Calculations on Ag5CdCl12 [#2] with r²SCAN+rVV10 yield a valence band effective density of states Nv at room temperature of 8.6e+20 cm⁻³ and an energy offset ΔE to the next same-spin valence band of 0.04 eV.

Calculations on NiRhPt2 [#139] with DFT-r2SCAN yield an absorption cross section per particle volume (C_abs/V) for a small sphere immersed in water, 400 to 700 nm of 10 μm²/μm³ and an absorption cross section per particle volume (C_abs/V) for a small sphere immersed in water, 700 to 1350 nm of 2.3 μm²/μm³.

Calculations on Pd3B [#182] with DFT-r2SCAN (remark: metallic, and in good metals electrons carry most of the heat) yield a κel at room temperature from the Wiedemann–Franz relation of 66 W/mK, a ratio of bulk to shear moduli (K/G) of 3.76, a longitudinal speed of sound of 4.92 km s⁻¹, a vt of 2.18 km s⁻¹, a mean sound velocity vm of 2.46 km s⁻¹, a θ_Debye of 309 K and an amorphous limit of the lattice thermal conductivity of 0.92 W/mK.

With r²SCAN shifted to the HSE06 gap, we obtain for Na2YTiS4 [#10] an index of refraction at 589 nm for light polarized 36° from the c-axis of 2.24, a refractive index at 589 nm in a direction 17° from the a axis of 3.11 and a refractive index n along [010] at λ = 589 nm of 3.30.

Calculations on Cs2UI2Br4 [#139] with r²SCAN+U yield a valence band effective density of states Nv at room temperature of 6.4e+20 cm⁻³, an energy offset ΔE to the next same-spin valence band of 0.00 eV and an energy distance to the opposite-spin VBM of 0.31 eV.

Calculations on TlCuMnS2 [#119] with DFT-r2SCAN yield an energy offset ΔE to the next same-spin valence band of 0.00 eV.

With r²SCAN+rVV10, we obtain for La6Sn2SbSe3 [C2/m] (remark: metallic, and in good metals electrons carry most of the heat) a ratio of bulk to shear moduli (K/G) of 1.77, a longitudinal speed of sound of 4.10 km s⁻¹, a vt of 2.33 km s⁻¹, a mean sound velocity vm of 2.59 km s⁻¹, a θ_Debye of 243 K and an amorphous limit of the lattice thermal conductivity of 0.48 W/mK.

Calculations on Sr12As5N2 [C2/m] with r²SCAN+rVV10 yield a cell volume per atom of 33 Å³ per atom.

Calculations on HfNb2Co9 [R-3m] with DFT-r2SCAN yield a density of 9.68 g/cm3.

With DFT-r2SCAN, we obtain for Np2Pu3NbN6 [#12] a magnetic moment of 0.0 μB/atom.

Calculations on Y2Ni4AgGe3 [#115] with DFT-r2SCAN yield a CIE 1976 lightness of 78, a CIELAB a* (+ red, − green) of 1, a b* (CIELAB color) of 12 and a chroma (C*ab) of 12.

Calculations on CaSc2Mg [#99] with DFT-r2SCAN yield a compression modulus of 38 GPa.

Calculations on Sr5InGa2 [#140] with DFT-r2SCAN yield a stiffness coefficient c11 of 36.3 GPa, a stiffness coefficient c12 of 23.9 GPa, a stiffness coefficient c13 of 17.4 GPa, a stiffness coefficient c33 of 40.1 GPa, a stiffness coefficient c44 of 18.9 GPa and a stiffness coefficient c66 of 22.5 GPa.

With DFT-r2SCAN, we obtain for AgInS2 [#166] a number of 4d electrons per silver atom in filled states of 9.9, a normalized first moment of the occupied Ag 4d projected density of states about the VBM of -3.11 eV, a number of 5s electrons per indium atom in filled states of 0.9, a normalized first moment of the occupied In 5s projected density of states about the VBM of -6.10 eV, a number of 5p electrons per indium atom in filled states of 1.5 and a number of 3p electrons per sulfur atom in filled states of 4.8.

With r²SCAN+U, we obtain for Ca2TaMoO6 [#11] a cell volume per atom of 12 Å³ per atom.

With DFT-r2SCAN, we obtain for Ba2Mg4GaSi3 [#115] a λ_dip (reflectance) of 630 nm and a reflectance at the dip of 37 %.

Calculations on TiPtCuGa [#216] with DFT-r2SCAN yield a number of 4s electrons per gallium atom in filled states of 1.2, an occupied Ga 4s band center relative to the Fermi level of -7.63 eV, a number of 4p electrons per gallium atom in filled states of 2.8 and an occupied Ga 4p band center relative to the Fermi level of -3.86 eV.

Calculations on V3Mn [#63] with DFT-r2SCAN yield a V–Mn nearest-neighbor distance of 2.52 Å.

Calculations on Sc2ZrNiAg2Al3 [#38] with DFT-r2SCAN yield a Sc-3d N(EF) per eV per Sc atom of 0.90, a Zr-4d N(EF) per eV per Zr atom of 1.20, a Ni-3d N(EF) per eV per Ni atom of 0.30, an Ag-4d N(EF) per eV per Ag atom of 0.082 and an Al-3p N(EF) per eV per Al atom of 0.35.

Calculations on Zr6Tl2H [#225] with DFT-r2SCAN yield an imaginary part of the dielectric constant due to interband transitions at 3 eV of 11 and an imaginary part of the dielectric constant due to interband transitions at 5 eV of 6.4.

Calculations on SrMgPdZn2 [#44] with DFT-r2SCAN yield a Sr-4d N(EF) per eV per Sr atom of 0.64, a Pd-4d N(EF) per eV per Pd atom of 0.12 and a Zn-3d N(EF) per eV per Zn atom of 0.006.

Calculations on SrTe2 [#62] with r²SCAN+rVV10 yield a stiffness coefficient c44 of 24.5 GPa, a stiffness coefficient c55 of 23.0 GPa and a stiffness coefficient c66 of 40.2 GPa.

With r²SCAN+U, we obtain for Bi2MnInO6 [#1] a Mn magnetic moment of 3.36 Bohr magnetons.

With DFT-r2SCAN, we obtain for GdPdSi [#59] a number of 5d electrons per gadolinium atom in filled states of 2.1, an occupied Gd 5d band center relative to the Fermi level of -2.78 eV, a number of 4f electrons per gadolinium atom in filled states of 7.1, an occupied Gd 4f band center relative to the Fermi level of -5.27 eV, a number of 4d electrons per palladium atom in filled states of 9.2 and an occupied Pd 4d band center relative to the Fermi level of -3.69 eV.